Computed values

gaseous MnCl(CO)3, name: tricarbonylchloromanganese
functional: B2GP-PLYP-D3(BJ)//ωB97X-D3(BJ)
remark: not checked against measurements
adiabatic ionization potential: 7.71 eV

gaseous CoOBr, name: bromooxocobalt
functional: PBE0-D3(BJ)//ωB97X-D3(BJ)
remark: not checked against measurements
adiabatic ionization energy (AIE) including structural rearrangement of the cation: 10.14 eV
EA (vertical): 2.69 eV
adiabatic EA: 2.72 eV
first VDE of the corresponding monoanion: 2.81 eV

gaseous AlMe2(NEt2), name: (diethylamido)dimethylaluminium
functional: r²SCAN-D4//ωB97X-D3(BJ)
remark: not checked against measurements
adiabatic ionization potential: 7.17 eV

gaseous FeCp(SiH3)(CO)2, name: dicarbonyl(cyclopentadienyl)(silyl)iron
functional: ωB97M-V//ωB97X-D3(BJ)
remark: not checked against measurements; the double hybrid and the other functionals disagree
adiabatic ionization potential: 7.41 eV